When Ga2Al2Te5Se [#8] is calculated with HSE06+D3(BJ), the hole effective mass (harmonic mean over directions) is 0.377 m_0, the maximum zone-centre phonon frequency ω_max of the modelled cell is 314.1 cm^-1 and the GaAlSe3–GaAlTe3 mixing energy (Cmc21 endmembers as reference) is 11.51 meV per atom.

We ran r2SCAN on Hg2Zn3S2Se3 [#160] and found that its hole effective mass (harmonic mean over directions) is 0.215 m_0.

When TiPd2O6 [P-31m] is calculated with AM05+U (remark: doubtful), the hole effective mass (harmonic mean over directions) is 2.164 m_0.

When NaCa2PO [#123] is calculated with PBEsol, the hole effective mass (harmonic mean over directions) is 0.224 m_0, the G_H is 50.73 GPa, the VRH Young's modulus is 121.0 GPa, the elastic stiffness constant C11 is 145.9 GPa and the elastic stiffness constant C12 is 40.15 GPa.

When Li2BeS2 (lithium beryllium sulfide) [#72] is calculated with optB88-vdW (remark: doubtful), the hole effective mass (harmonic mean over directions) is 0.869 m_0.

We ran MS0 on Na2TaNbO6 (sodium tantalum niobium oxide) [#44] (remark: doubtful) and found that its hole effective mass (harmonic mean over directions) is 1.632 m_0.

We ran r2SCAN on Ti2GeO6 [#162] and found that its hole effective mass (harmonic mean over directions) is 1.004 m_0.

When Ba2As2O7 (barium pyroarsenate) [#74] is calculated with r2SCAN+D3(BJ), the hole effective mass (harmonic mean over directions) is 1.477 m_0.

When MgZn4SSe4 [#160] is calculated with PBEsol+U, the hole effective mass (harmonic mean over directions) is 0.342 m_0.

We ran r2SCAN+rVV10 on Ba4PbTeSe4 [#87] (remark: doubtful) and found that its hole effective mass (harmonic mean over directions) is 0.274 m_0.

We ran TASK on YScNb2O8 (yttrium scandium niobium oxide) [#3] and found that its hole effective mass (harmonic mean over directions) is 1.937 m_0.

When NaCaClBr2 [#63] is calculated with PBEsol, the hole effective mass (harmonic mean over directions) is 1.275 m_0, the G_H is 8.33 GPa, the VRH Young's modulus is 22.28 GPa, the maximum zone-centre phonon frequency ω_max of the modelled cell is 235.1 cm^-1, the Voigt-Reuss-Hill Poisson ratio ν_VRH is 0.338 and the aggregate compressional wave velocity V_P is 3.274 km s⁻¹.

We ran PBEsol on Rb3ScBr6 [R-3] (remark: doubtful) and found that its hole effective mass (harmonic mean over directions) is 4.034 m_0.

We ran HLE16 on Cs3Au2Br [P4/mmm] and found that its hole effective mass (harmonic mean over directions) is 0.635 m_0.

When CsMg4PAs2 [#123] is calculated with r2SCAN, the hole effective mass (harmonic mean over directions) is 1.004 m_0.

We ran r2SCAN on CaAg2SiS4 [#23] and found that its hole effective mass (harmonic mean over directions) is 0.400 m_0 and its maximum zone-centre phonon frequency ω_max of the modelled cell is 508.8 cm^-1.

When MgSiF6 (magnesium fluosilicate) [#225] is calculated with r2SCAN (remark: doubtful), the hole effective mass (harmonic mean over directions) is 2.791 m_0.

When Rb5CuSbAs [#160] is calculated with rev-vdW-DF2, the hole effective mass (harmonic mean over directions) is 1.159 m_0, the G_H is 5.25 GPa, the VRH Young's modulus is 14.18 GPa, the elastic stiffness constant C11 is 28.88 GPa and the elastic stiffness constant C12 is 13.80 GPa.

We ran PBEsol on Cs2SrSn2Se3S [#8] (remark: doubtful) and found that its hole effective mass (harmonic mean over directions) is 0.573 m_0.

We ran PBEsol on MgPb4Se5 (magnesium lead selenide) [#71] (remark: doubtful) and found that its hole effective mass (harmonic mean over directions) is 0.264 m_0.

When BaYNO [#123] is calculated with r2SCAN, the hole effective mass (harmonic mean over directions) is 0.258 m_0.

We ran optB86b-vdW on RbLiCdO2 (rubidium lithium cadmium oxide) [#156] and found that its hole effective mass (harmonic mean over directions) is 0.997 m_0.

We ran vdW-DF-C09 on Sr2InO3Cl [#129] and found that its hole effective mass (harmonic mean over directions) is 0.862 m_0.

When KHI2 [#194] is calculated with PBEsol, the hole effective mass (harmonic mean over directions) is 1.049 m_0, the G_H is 1.31 GPa, the VRH Young's modulus is 3.74 GPa, the elastic stiffness constant C11 is 8.46 GPa, the elastic stiffness constant C12 is 6.23 GPa and the elastic stiffness constant C13 is 7.75 GPa.

We ran HSE06 on Sr2CaWO6 (strontium calcium tungsten oxide) [#12] (remark: doubtful) and found that its hole effective mass (harmonic mean over directions) is 2.893 m_0.

When CuInSiS4 [I-4] is calculated with TASK (remark: doubtful), the hole effective mass (harmonic mean over directions) is 1.629 m_0.

We ran r2SCAN+rVV10 on BaMgPtO3 (barium magnesium platinum oxide) [#12] (remark: doubtful) and found that its hole effective mass (harmonic mean over directions) is 3.099 m_0.

We ran mBEEF on LiLuSTe [#156] and found that its hole effective mass (harmonic mean over directions) is 0.375 m_0.

We ran PBEsol on BeZnS2 (beryllium zinc sulfide) [#115] and found that its hole effective mass (harmonic mean over directions) is 0.433 m_0, its G_H is 46.57 GPa, its VRH Young's modulus is 118.7 GPa, its ΔE relative to I-42d is 19.18 meV per atom and its Voigt-Reuss-Hill Poisson ratio ν_VRH is 0.275.

When Sn2TaNbO7 (tin tantalum niobium oxide) [#8] is calculated with PBEsol, the hole effective mass (harmonic mean over directions) is 0.762 m_0, the G_H is 38.41 GPa, the VRH Young's modulus is 99.58 GPa, the maximum zone-centre phonon frequency ω_max of the modelled cell is 811.8 cm^-1, the Sn2Nb2O7–Sn2Ta2O7 mixing energy (C2/m endmembers as reference) is 0.788 meV per atom and the Voigt-Reuss-Hill Poisson ratio ν_VRH is 0.296.

We ran PBEsol on ScBrI2 [#11] and found that its hole effective mass (harmonic mean over directions) is 0.479 m_0, its G_H is 6.35 GPa, its VRH Young's modulus is 15.40 GPa, its Voigt-Reuss-Hill Poisson ratio ν_VRH is 0.213 and its aggregate compressional wave velocity V_P is 2.040 km s⁻¹.

We ran r2SCAN on Mg4CdZnS6 (magnesium cadmium zinc sulfide) [#10] and found that its hole effective mass (harmonic mean over directions) is 0.797 m_0.